Calculated properties

Task: estimate the HSE result for a substitutional silver impurity at the gallium site in gallium nitride (charge -1, spin 1/2, about C3v symmetry, nucleus: Ga with 4 N at 1.95 to 1.96 Å, 7.3 Å from the atom with the most spin).
Answer: quadrupole coupling eQVzz/h of ⁶⁹Ga -0.51 MHz, net spin on the atom (in its Voronoi cell) 0.002 electrons, net s spin on the atom (in its PAW sphere) 0.001 electrons and net p spin on the atom (in its PAW sphere) 0.001 electrons

Q: What does HSE give for Cd on Ga's site in β-Ga2O3 (space group C2/m) (charge +1, spin 1, on the Ga site with 6 O at a mean 2.00 Å, about Cs symmetry, nucleus: Ga with 4 O at 1.82 to 1.89 Å, 3.33 Å from the atom with the most spin)?
A: The quadrupole coupling eQVzz/h of ⁶⁹Ga is 22.0 MHz, the field-gradient asymmetry η is 0.14, the net spin on the atom (in its Voronoi cell) is -0.002 electrons, the net s spin on the atom (in its PAW sphere) is -0.002 electrons, the net p spin on the atom (in its PAW sphere) is -0.003 electrons and the net d spin on the atom (in its PAW sphere) is 0.002 electrons.